K2Au3, (100)-cut slab, thickness ≈ 7 Å, Ni substituted for the outermost Au by DFT-PBEsol => net spin moment 0.29 μB/atom
CrAsSe4 in P2/m, 2D sheet, 2-layer stack by rev-vdW-DF2 => net spin moment 0.31 μB/atom
L12 FeNi3 in Pm-3m by TPSS => net spin moment 1.20 μB/atom; vs experimental value: saturation moment per atom 1.2 μB (Cu3Au type, ordered, approximate)
MnCu5 (001) in P2/m, slab thickness = 12.7 Å by LDA (VWN) => net spin moment 0.61 μB/atom
Co in Fm-3m, (110) surface, 8.6 Å film by DFT-PBEsol => net spin moment 1.69 μB/atom
PtCoNi2Al4 in P4mm by revPBE => net spin moment 0.06 μB/atom
TiCrO4 in Cmmm, (010) surface, 6.5 Å film by DFT-PBE => net spin moment 0.33 μB/atom
AgIr in P4/mmm by DFT-PBE (remark: doubtful) => net spin moment 0.35 μB/atom
VZrCN in P3m1 by DFT-r2SCAN => net spin moment 0.26 μB/atom
FeGaCl6 in R3 by rev-vdW-DF2 (remark: doubtful: the run may have ended in a false, metastable or unconverged electronic or spin state) => net spin moment 0.12 μB/atom
VSn2S3Se3 in Cm by DFT (LDA) => net spin moment 0.03 μB/atom
Fe3Co2Ni (110) in P4/mmm, slab thickness = 8.1 Å by DFT-PBE => net spin moment 2.12 μB/atom
Co2Cu (100) in I4/mmm, slab thickness = 5.1 Å by PW91 => net spin moment 1.21 μB/atom
V2FeCoPd6Ni6 in I-42m by PW91 => net spin moment 0.52 μB/atom
Fe3Ni3O8 in R-3m by LDA (VWN) (remark: doubtful) => net spin moment 0.43 μB/atom
CoPt2Ni2 in Imm2 by DFT-r2SCAN => net spin moment 0.84 μB/atom
iron difluoride (FeF2) in P4_2/mnm, (001) face, slab thickness = 7.1 Å by DFT-PBEsol (remark: not the ground state) => net spin moment 1.33 μB/atom
RuCoGeSi (100) in P2_1, slab thickness = 9.2 Å by DFT (LDA) => net spin moment 0.00 μB/atom
FeCoB2 (010) in Pmc2_1, slab thickness = 3.9 Å by DFT-PBEsol => net spin moment 0.78 μB/atom
FeCo, (110)-cut slab, thickness ≈ 8 Å by DFT-PBE => net spin moment 2.22 μB/atom
ramsdellite manganese(IV) oxide (001), slab thickness = 9.3 Å by DFT-PBEsol (remark: not the ground state) => net spin moment 1.00 μB/atom
PdNi2 in P-3m1, (10-10) surface, 9.1 Å film by DFT-PBE => net spin moment 0.56 μB/atom
Fe2Ni2AsP in R-3m, (11-20) surface, 3.7 Å film by DFT-PBEsol => net spin moment 0.69 μB/atom
Hf4TiCrN6 in Cmmm by DFT-PBEsol => net spin moment 0.23 μB/atom
Fe3C2 in I4/mmm by DFT-PBEsol => net spin moment 0.78 μB/atom
CoTi, (110) film, about 8 Å thick, with Pt for the outermost Ti by revPBE => net spin moment 0.56 μB/atom
O3-type sodium thiochromite by HSEsol => net spin moment 0.75 μB/atom
CoSi2, (110) film, about 9 Å thick, with Mo for the outermost Si by vdW-DF-C09 => net spin moment 0.03 μB/atom
MnPtSb (110) in F-43m, slab thickness = 4.4 Å by r²SCAN+rVV10 => net spin moment 1.42 μB/atom
BaCuCoAs2 (100) in I-4m2, slab thickness = 4.1 Å by DFT-PBE => net spin moment 0.03 μB/atom
Pd2Ni3 (100) in C2/m, slab thickness = 11.2 Å by DFT-PBEsol => net spin moment 0.58 μB/atom
TaCo2Ni in R-3m by WC => net spin moment 0.00 μB/atom